DFT results

## second intermediate in the aqueous cleavage of the Si-P bond of SiH2(OH)-PH2 (a cluster model of phosphorus-doped silicon) by water (helped by H3PO4), 3 further explicit waters, etchant at 1 mol/L, associative path; at this point: adduct
B3LYP-D4/C-PCM results
Si-P distance (bond to the leaving group): 2.565 Å